Calculated properties

1. Bi2Se2S (Pnma): HSE06+D3 average volume per atom 25.4 Å3/atom